When the tungsten molybdenum nitride WMo3N4 (P2/m) is calculated with r2SCAN+D3(BJ)-ATM (remark: doubtful: it includes the strain energy of another functional's geometry), the ΔHf is -0.48 eV/atom.
When the indium gallium arsenide In2GaAs3 (Cm) is calculated with PBEsol, the ΔHf is -0.22 eV/atom.